Computed values

Ge at the Σ17 (410)[001] symmetric tilt grain boundary in fcc Cu, most stable site, one solute atom per 0.79 nm²
functional: DFT-r2SCAN
shortest Ge-Cu distance from the solute: 2.31 Å
Bader charge of the Ge solute: -0.04 e
Voronoi volume of the Ge solute: 12.4 Å³